DFT results

Al₂TeSe, freestanding sheet; WC (remark: doubtful: it includes the strain energy of another functional's geometry); energy of mixing from AlTe and AlSe as such sheets: 11.98 meV/atom